DFT results

MACE-MPA-0+D3(BJ) (machine-learned potential) gives MoSeTe in P63mc, #186 a volume of 22.4 A^3/atom.

PBE+SOC predicts that a (0001) surface slab of Bi (around 8 angstroms thick, outermost bismuth swapped out for tin) has an electronic density of states near the Fermi level (within about 0.2 eV) of 0.775 states/eV per atom.

DFT-PBE gives the (100) surface of Ir2Co in Immm (4.0 Å film) (remark: doubtful) a net magnetization of 0.67 Bohr magnetons per atom.

DFT-PBEsol predicts that a (11-20)-oriented Nb2CN surface in P3m1, #156 (8.1 Å slab) has a mean distance to the closest neighbouring atom of 2.004 Å, a film thickness t from the outermost nuclear positions of 6.717 Å and a shortest nearest-neighbor distance of 1.962 Å.